Computed values

According to SevenNet-0 (machine-learned potential), SnSi3 in Pmma (+3% uniaxial strain along [010]) has a volume per atom of 23.6 A^3/atom.

At the PET-MAD-S 1.6 (machine-learned potential) level, aluminum tantalum carbide (Al₂Ta₃C₅) in #12 shows a softest optical mode frequency at q = 0 (negative if unstable) of 141.0 cm⁻¹.

At the PBEsol level, CsMnF3 in Pm-3m (on the lattice of RbMnF3) shows an average nearest-neighbour interatomic distance of 2.278 Å and a mean distance d_avg of the 12 nearest atoms from the Cs site of 2.975 Å.

According to PET-MAD-S 1.6 (machine-learned potential), iridium zinc silicide (Ir₂ZnSi₂) in #164 (+1.5% biaxial strain in the (0001) plane) has a volume per atom of 14.8 A^3/atom.